crystal, space group, system, theory, Voronoi atomic spin population ρ [electrons]
monoclinic hafnium oxide, P21/c, "complex formed by a C substitutional on O and a Zr substitutional on Hf, charge +1, spin 1/2, on the O site with 3 Hf at a mean 2.08 Å, about C1 symmetry, nucleus: Hf with 7 O at 2.05 to 2.24 Å, 2.99 Å from the atom with the most spin", r2SCAN on HSE06 geometries, 0.010
4H-silicon carbide, P63mc, "complex formed by an Al substitutional on Si and a Si-on-C antisite, 4H polytype, charge 0, spin 1/2, on the quasi-cubic site of C and the quasi-cubic site of Si, about C3v symmetry, nucleus: C with 4 Si at 1.92 to 1.93 Å, 4.9 Å from the atom with the most spin", r2SCAN on HSE06 geometries, 0.002